KNd2CuS4 (Cmcm, No. 63) | r²SCAN+rVV10 | closest approach in energy of the next band to the lowest conduction band in the vicinity of the CBM: 0.00 eV | lightest principal electron mass: 0.31 m_e | heaviest principal electron mass: 2.43 m_e | energy separation between the CBM and the opposite-spin conduction band edge: 0.00 eV | interband spacing to the next-higher band at the electron band edge: 0.17 eV | minimum VB1–VB2 splitting over states near the VBM: 0.03 eV
Li2CN2 (I4/mmm, No. 139) | r²SCAN+rVV10 | closest approach in energy of the next band to the lowest conduction band in the vicinity of the CBM: 1.83 eV | lightest principal electron mass: 0.54 m_e | heaviest principal electron mass: 2.61 m_e | energy separation between the CBM and the opposite-spin conduction band edge: 0.00 eV | interband spacing to the next-higher band at the electron band edge: 1.92 eV | minimum VB1–VB2 splitting over states near the VBM: 0.00 eV